Calculated properties

Calculations on SiBr2N(CH3)2 adsorbed on Si-terminated Mo3Si(110) with rev-vdW-DF2 (remark: this method missed its lab check) yield a formation energy against CH$_{4}$(g), NH$_{3}$(g), SiH$_{4}$(g), HBr(g) and H$_{2}$(g) of -2.06 eV.

Calculations on the reaction MoHCp(CO)* → MoH(CO)* + (Cp)* on Mo(110) with optB88-vdW//rev-vdW-DF2 (remark: this method puts whole depositions too far uphill) yield a reaction energy for separately adsorbed reactants and products of 0.38 eV.

With transition-state theory with Eckart tunneling on ωB97M-V//ωB97X-D3(BJ), we obtain for the gas-phase ligand exchange Rh(acac)(cod) + Zn(C2H5)2 → Rh(C2H5)(cod) + Zn(C2H5)(acac) (acac: acetylacetonate, cod: 1,5-cyclooctadiene) (remark: not checked against measurements; part of the path wasn't followed, so the barrier may be higher) a log10(k$_{∞}$/cm³ molecule⁻¹ s⁻¹) at 100 °C of -18.7, a log10(k$_{∞}$/cm³ molecule⁻¹ s⁻¹) at 200 °C of -18.2, a log10(k$_{∞}$/cm³ molecule⁻¹ s⁻¹) at 300 °C of -17.9 and a log10(k$_{∞}$/cm³ molecule⁻¹ s⁻¹) at 400 °C of -17.7.

With optB88-vdW//r²SCAN+rVV10, we obtain for the reaction Zr(NMe2)4 → Zr(NMe2)3* + NMe2* (Zr(NMe2)4 = tetrakis(dimethylamido)zirconium) at a full inhibitor layer of butanethiol (bound by BuSH → C4H9* + S* + ½ H2; 2.7 per nm²) on bare W(110) (1.48 nm² cell) (remark: not checked against measurements; from a constrained structure, not a true saddle; the inhibitors move aside, over an unknown barrier; the top may be a constrained point on the way into the layer) a saddle-point energy relative to the isolated reactants of -0.06 eV, an activation barrier relative to the adsorbed state of 0.91 eV and a shift of the transition-state energy by the inhibitor, inhibited less uninhibited surface, each at its best site of 3.06 eV.

With PBE0-D3(BJ)//ωB97X-D3(BJ), we obtain for the process MnOF(g) + e⁻ → MnF(g) + O⁺(g) + 2e⁻ (remark: not checked against measurements) a reaction threshold energy from thermochemistry at 0 K of 17.78 eV.

Calculations on gaseous Mo(iPr)Cl4 (name: tetrachloro(isopropyl)molybdenum) with ωB97M-V//ωB97X-D3(BJ) (remark: not checked against measurements) yield an adiabatic IE with rearrangement upon ionization of 7.42 eV.

Calculations on a B-on-Al substitution (BAl) in cubic aluminum antimonide with r²SCAN+rVV10 with HSE06 band edges yield an only stable charge state of 0.00 e.

With HSE, we obtain for a Ti-on-Ga substitution (TiGa) in zinc-blende gallium(III) arsenide in F$\bar{4}$3m (total magnetic moment 0 μB for q = +1 and 1 μB for q = 0) (remark: such values missed their lab check) a reorganisation energy λ for q = +1, starting at the q = 0 equilibrium geometry of 0.13 eV, a Huang-Rhys parameter for charge state +1, from the relaxed geometry of charge state 0 of 6.0, an effective vibrational quantum ħΩ at charge +1 along the generalized coordinate Q between charge states +1 and 0 of 21 meV, a reorganisation energy λ for q = 0, starting at the q = +1 equilibrium geometry of 0.13 eV, a Huang-Rhys parameter for charge state 0, from the relaxed geometry of charge state +1 of 6.0 and an effective vibrational quantum ħΩ at charge 0 along the generalized coordinate Q between charge states +1 and 0 of 21 meV.